| Crystal | Symmetry | System | Method | Remark | Result |
|---|---|---|---|---|---|
| N vacancy with 2 H atoms added near the interface between Si₃N₄ and Si(001) | - | at a depth of 0.3 Å in amorphous Si₃N₄ from interface 1 | HISS | one site in one model; a metastable level in HSE06; the passivant doesn't stay bonded at the defect; a nearby site is lower; a lower state of another sort isn't counted; includes a wider rearrangement of the stack; the same calculation in HSE06 missed its lab check | Et − Ev (0/-1), Si 0.32 eV |
| a bilayer of SnSSe (S-Sn-Se from the bottom) on PtSe2 in AbC CbA stacking | - | sites lettered from the bottom, anions in capitals, strained to a common lattice | rev-vdW-DF2 | not checked against measurements; rough, as the gap is nearly or fully closed; sensitive to the choice of valence shells | total energy minus that of the AbC AcB-stacked structure 80.77 meV per unit cell; interlayer distance between facing atomic planes 3.642 angstrom |
| N on O's site with added F near the interface of amorphous SiO2 on amorphous InGaZnO4 | - | 3.0 Å into the amorphous InGaZnO4 from interface 1 | HSE | one site in one model; its depth differs with its charge | net magnetic moment (spin only) in charge state +6 0.00 Bohr magnetons |
| GaMe3 adsorbed on diamond(111), with one H on each top C atom | - | molecular adsorption, coverage 1.14 nm⁻² | r2SCAN+rVV10 | - | adsorbate charge state from Bader charge analysis (net charge, electron gain negative) -0.03 e; E_vac(after adsorption) − E_vac(before adsorption) 0.05 eV |
| Mg_2 on TiN(111):F, with F in all sites of the next N layer | - | lowest-lying isomer found, unreacted with the support | GGA-PBEsol | the same calculation in r2SCAN+rVV10 missed its lab check; an idealized termination | energy gain per atom on clustering of isolated adatoms (positive if clustering is favorable) 0.28 eV; E_detach (one atom to an isolated adatom) 0.56 eV; per-atom energy with the bulk metal as zero 1.39 eV; mean adsorption energy per atom relative to free atoms (positive = exothermic) 0.32 eV |
| ZnO(101̄0) (wurtzite), hydroxylated, with 3.0 terminal OH/nm², 3.0 bridging OH/nm² and 3.0 H₂O/nm² | - | Cl atom (bonded to Zn of the surface; accepting 2 H bonds from O) of reacted SiMe3Cl (split into C3H10OSi (with OH from the slab, with no bond to the surface) and Cl (on Zn)), areal coverage of 0.75 per square nanometer | r2SCAN on r2SCAN+rVV10 geometries | other products may be lower | ground-state partial charge on Cl from Bader analysis -0.68 e; Bader atomic charge q(Cl) in the core-hole final state, hole charge counted 0.04 e; Bader electrons gained by the adsorbate upon core-hole creation (overestimates the charge transfer) 0.23 |
| HZO | Pc | Al–Ta complex (Al_Zr–Ta_Hf), polar orthorhombic phase, Hf and Zr in alternate (001) planes, charge +1, spin 1/2, about C1 symmetry, nucleus: Hf with 7 O at 2.01 to 2.32 Å, 2.32 Å from the atom with the most spin | DD-PBE0 on HSE06 geometries | hardly checked against measurements for such a metal; a lower, rearranged state exists; the isotropic part lacks core polarization | ¹⁷⁷Hf Fermi contact hyperfine interaction -10.4 MHz; ¹⁷⁷Hf anisotropic hyperfine parameter b (A∥ = a + 2b) -0.18 MHz |
| reaction MoHCp(CO)3* → MoH(CO)3* + (Cp)* on Mo(110) precovered with 9.1 NH per nm² | - | supercell area of 1.75 nm² | r2SCAN+rVV10//rev-vdW-DF2 | the same calculation in rev-vdW-DF2 missed its lab check on clean surfaces' barriers; an adsorbed state may be short-lived; it may split as it lands; the layer has a lower arrangement that the search missed; the barrier may be far too high, as the path may not begin at the reactant's lowest pose; only an estimate, as no saddle converged | barrier height from the adsorbed reactant to the transition state 3.28 eV |
| protonolysis reaction RuF₅ + CH₃CH(CH₃)OH → Ru(CH₃CH(CH₃)O)F₄ + HF in the gas phase | - | - | ωB97X-D3(BJ) | - | change in entropy from reactants to products at 298 K and 1 bar -26.6 J/(mol K); zero-point vibrational energy contribution to the heat of reaction -6.7 kJ mol⁻¹ |
| O at an interstitial site near the interface between (112̄0)-oriented 4H-SiC and its SiO₂ overlayer | - | 1.4 Å into the 4H-SiC from interface 1, bonded to 2 Si at charge +2, bonded to 3 Si at charge -2, Fermi level at the VBM of 4H-SiC, against O2 molecules | HSE | one site in one model; includes a wider rearrangement of the stack; the defect moves or rebonds away from this site; not checked against measurements | formation energy of the defect with charge q = 0 -1.02 eV; formation energy of the defect with charge q = -1 2.72 eV; formation energy of the defect with charge q = -2 5.97 eV |
| α-Ga2O3 (R-3c) with Mo on 6.25% of the Ga sites (2.6×10²¹ cm⁻³) | - | periodic array of neutral dopants, at the undoped r2SCAN lattice, no spin-orbit coupling | r²SCAN | not checked against measurements | calculated average position of the spin-majority impurity-derived gap band with respect to the valence band top 2.82 eV; calculated E_min − E_VBM for the majority-spin impurity band in the gap 2.76 eV; calculated majority-spin in-gap impurity band maximum above the valence band edge 2.95 eV; electron filling of the in-gap majority-spin dopant band 100 %; Mo contribution to the majority-spin impurity band in the band gap 79 %; total projected weight on Mo's neighbors of the in-gap impurity states in the majority spin channel 13 % |
| Si₃H₈ on tetragonal MoSi₂(112), Si-terminated, precovered with (CH₃)₃CN (2.4 nm⁻²) | - | supercell area of 1.65 nm² | rev-vdW-DF2 | this method missed its lab check on clean surfaces | ΔE_ads (negative for stable adsorption) -0.41 eV |
| amorphous Y₂O₃ network | - | one triplet O2 molecule, min.-energy site, 1 cell, d(center–nearest atom) = 2.32 Å in pristine glass, min. contact d(O···O) = 2.40 Å | PBE0-D3(BJ) on r2SCAN+rVV10 geometries | not checked against measurements; a learned potential made the glass; bonds of the glass change; the search can miss sites where the gas takes an electron or reacts; the gas is partly an ion, which semilocal DFT favours; some of the gas's spin passes to the glass | incorporation energy relative to the isolated gas species (negative if bound) 1.25 eV |
| monoclinic hafnia | P2₁/c | Sc–Li complex (Sc_Hf–Liᵢ), in the q = 0 charge state | r²SCAN | such values missed their lab check, which had only other elements | Hf 4f initial-state CLS (binding-energy scale, perfect-crystal reference) of one atom at a distance of 3.0 Å from the defect centre 0.00 eV; initial-state EB(defective) − EB(pristine) for Hf 4f, averaged over 2 atoms 3.4 Å from the defect center 0.01 eV; Hf 4f initial-state CLS (binding-energy scale, perfect-crystal reference) of one atom at a distance of 3.7 Å from the defect centre 0.10 eV |
| amorphous form of InGaZnO₄ | - | O atom (bonded to 2 In and 2 Zn; 3.26 Å from the defect) at an O vacancy with one H 3.5 Å away (charge -1; as H on metal; the missing O was bonded to 3 In and 1 Zn; the metals nearest to the vacant site are Zn at 1.5 Å, Zn at 1.7 Å, Zn at 1.8 Å, Zn at 2.4 Å and Zn at 3.2 Å) | LAK on r2SCAN geometries | such values missed their lab check; a learned potential made the glass; metals trap two of the electrons, and in HSE06 such forms are almost never as stable as charge +1; includes a lasting rearrangement of the glass | ¹⁷O NMR quadrupolar coupling parameter C_Q -2.84 MHz |
| amorphous Ga-Zn oxide (Ga:Zn = 2:1) | - | O atom (bonded to 1 Ga and 2 Zn; 3.90 Å from the defect) at an O vacancy holding one H (charge -1; as H on metal; the missing O was bonded to 2 Ga and 2 Zn; nearest metals Ga at 1.8 Å, Zn at 2.1 Å, Zn at 2.1 Å, Ga at 2.4 Å and Ga at 3.3 Å) | r²SCAN | not checked against measurements; a learned potential made the glass; metals trap two of the electrons; includes a lasting rearrangement of the glass; without the cell's charged background, about 0.2 eV higher per unit of positive charge; with the core hole its sign may differ | O 1s binding energy shift in the initial-state approximation, relative to the O mean in the pristine film -0.42 eV; defect-induced initial-state shift in the O 1s binding energy of the same atom -0.50 eV |
| dissociation of adsorbed CH₃CH(CH₃)OH into adsorbed CH₃CH(CH₃)O and H on PF₃-precovered Ir(111) (2.9 PF₃ per nm²) | - | supercell area of 1.03 nm² | harmonic transition-state theory on rev-vdW-DF2 | this method missed its lab check on clean surfaces' barriers; may be too fast, as any rise to the separated fragments isn't counted | log10 of the forward rate coefficient in s⁻¹ at 200 °C 6.5; log10 of the forward rate coefficient in s⁻¹ at 300 °C 7.5; log10 of the forward rate coefficient in s⁻¹ at 400 °C 8.2 |
| α-quartz SiO₂(101̄0) with a vicinal silanol density of 7.6 nm⁻² | - | gain peak (mostly the O-H stretch of hydrogen-bonded OH bonded to Hf and Si; the higher in wavenumber of 2 such) in the infrared difference spectrum (after less before, reacting groups only, field normal to the surface, 20 cm-1 line width) of the step O-H* + HfCl4 → O-HfCl3* + HCl, 1.3 nm² surface cell | r2SCAN+rVV10 | such values missed their lab check in r2SCAN+rVV10; the product may have lower forms | ω_harm 3593 cm-1 |
| hydroxylated monoclinic ZrO2(001), with 7.5 bridging OH per nm² | - | C atom (in C6H18N3Zr; bonded to 3 H and N; one of 6 alike) of the adsorbed product of the step O-H* + Zr(NMe2)4 → O-Zr(NMe2)3* + HNMe2, coverage 0.93 per nm² | r2SCAN+rVV10 | the product may have lower forms | interatomic distance between bonded C and H atoms 1.10 angstrom; interatomic distance between bonded C and N atoms 1.44 angstrom; height z (z = 0 at the top heavy atom of the adsorbate-free surface) 2.5 angstrom |
| TiN(001)/monoclinic HfO₂(010)/TiN(001) capacitor | - | added Al atom (bonded to 5 O at 1.77 to 2.02 Å; 3.3 Å into the monoclinic HfO2(010) from the electrode's outer plane) at Al on Hf's site (3.3 Å into the monoclinic HfO2(010) from the electrode's outer plane) in a stack | r2SCAN ΔSCF | atoms' shifts narrowly missed their lab check; one small model of the interface; the stack has a lower, rebuilt form; the oxide's binding energies are probably too high | Al 2p BE (vs. EF, calibrated to one measured line) 75.27 eV |
| first intermediate in the aqueous cleavage of the Si-Si bond of SiF3-SiH2PH2 (a cluster model of phosphorus-doped silicon) by HF2⁻ | - | 3 further explicit waters, etchant at 1 mol/L, associative path; at this point: adduct | ωB97M-V/SMD//B3LYP-D4 | - | WBI(Si–Si_leaving) 0.87; IAO partial charge of the central Si 1.69 e; IAO charge on the leaving Si 0.27 e |
| indium on the phosphorus site near the Al₂O₃/indium-terminated InP(001) interface | - | 1.1 Å into the InP from interface 2, the lower cation-terminated (001) face of InP against Al2O3, at a site bonded to 4 In | HSE | one site in one model | net magnetic moment (spin only) in charge state +2 0.00 Bohr magnetons; shortest bond length of the In atom, to O, charge state +2 2.153 angstrom; IAO partial charge on In (charge state +2) 0.50 e |
| amorphous multicomponent oxide with In, Ga and Zn cations in a mole ratio of 3:2:1 | - | Zn atom (bonded to 5 O; 3.54 Å from the defect) at an O vacancy holding one H (charge +1; as H on metal; the missing O was bonded to 1 In and 2 Ga; nearest metals Ga at 1.7 Å, Ga at 2.1 Å, In at 2.5 Å, Ga at 3.0 Å and Zn at 3.6 Å) | LAK on r2SCAN geometries | such values missed their lab check; a learned potential made the glass | ⁶⁷Zn NMR quadrupolar coupling parameter C_Q 26.5 MHz |
| zincblende zinc(II) selenide | F4̄3m | H interstitial (Hᵢ), +1 charge state, 1 × 10²⁰ defects per cm³, excluding phonon scattering by free carriers | PBEsol (partly with r2SCAN force constants) + T-matrix and Boltzmann transport | the same calculation in r2SCAN missed its lab check on dopants that give free carriers; the defect's scattering is probably a little low; rough, as an atom is too loosely held to be harmonic | lattice thermal conductivity at 300 K with a boundary scattering length of 20 nm 3.08 W m⁻¹ K⁻¹; lattice thermal conductivity at 300 K with a boundary scattering length of 100 nm 5.16 W m⁻¹ K⁻¹; lattice thermal conductivity at 300 K with a boundary scattering length of 1000 nm 7.47 W m⁻¹ K⁻¹ |
| amorphous multicomponent oxide with In, Ga and Zn cations in a mole ratio of 5:1:6 | - | O atom (neighbours Ga at 1.87 Å (which has 4 O), In at 2.13 Å (6 O), In at 2.35 Å (6 O), In at 2.43 Å (5 O)), undefected host, quenched structure no. 7 | r²SCAN | not checked against measurements; a learned potential made the glass | O 1s binding energy shift in the initial-state approximation, relative to the O mean in the pristine film 0.07 eV |
| the reaction Ru(dmpd)2* → Ru(CH3C(CH)CHC(CH2)CH3)(dmpd)* + H* on Ru(0001) precovered with 1.3 dmpd per nm² | - | 1.59 nm² cell, dmpd: 2,4-dimethylpentadienyl | RPBE//rev-vdW-DF2 | the reactant is unbound in this method, so this means little | barrier height from the adsorbed reactant to the transition state 0.55 eV |
| α-Al2O3 | R-3c | Hf on Al's site next to a vacancy of Al, charge +1, spin 3/2, about C1 symmetry, nucleus: O with 3 Al at 1.89 to 1.95 Å, 3.23 Å from the atom with the most spin | PBEsol on HSE06 geometries | the ground state is unsure | isotropic hyperfine parameter a for ¹⁷O -9.20 MHz; ¹⁷O dipolar hyperfine coupling T (A∥ = a_iso + 2T) -31.5 MHz; eQV_zz/h at the ¹⁷O nucleus -9.29 MHz; spin-up minus spin-down electron count in the atom's Voronoi cell 0.627 electrons |
| rock salt AlN with Li on 12.5% of the cation sites and Ta on 12.5% of the cation sites | - | stress-free, one quasi-random Al36Li6Ta6N48 cell | r2SCAN+rVV10 | this method missed its lab check | E − Ewz 4.6 meV per formula unit |
| gaseous OsI4 | - | name: osmium tetraiodide | binary-encounter-Bethe (BEB) theory on G0W0 levels//ωB97X-D3(BJ) | not checked against measurements | total cross section for ionization by electron impact at 10 eV 1.14 Å²; total cross section for ionization by electron impact at 12 eV 3.95 Å²; total cross section for ionization by electron impact at 15 eV 9.72 Å²; total cross section for ionization by electron impact at 20 eV 16.9 Å²; total cross section for ionization by electron impact at 30 eV 24.9 Å²; total cross section for ionization by electron impact at 50 eV 29.0 Å² |
| wurtzite AlN | P63mc | Zn on Al's site next to a vacancy of N, net spin 0 μB at charge 0 and 1 μB at charge -1 | HISS + one-dimensional multiphonon theory with HSE06 coupling | from an extrapolated curve; such values missed their lab check badly, and real capture can be far faster | σn (direct multiphonon, 300 K, q = 0) 1e-15 cm² |
| an O vacancy holding one H in amorphous In-Ti oxide (In:Ti = 5:1) | - | mean over sites | r2SCAN + transition-state theory | a learned potential made the glass; not checked against measurements; in r2SCAN it would probably ionise first at some sites | log10 of the hop rate (s⁻¹) for the lowest-barrier H jump between metal atoms, charge state +1, 100 °C -5.9; log10 of the hop rate (s⁻¹) for the lowest-barrier H jump between metal atoms, charge state +1, 250 °C -0.5; log10 of the hop rate (s⁻¹) for the lowest-barrier H jump between metal atoms, charge state +1, 400 °C 2.6 |
| W dissolved interstitially in a-SiCN:H with 21% H | - | charge state +1, EF at midgap, averaged over the lowest-energy site of each cell | r²SCAN | not checked against measurements; the glass is a bond-switching model; the guest binds to a flaw of the glass in some cells; the glass settled further in some cells | solution energy with respect to elemental bulk W 1.86 eV; solution energy relative to an isolated W atom -6.06 eV |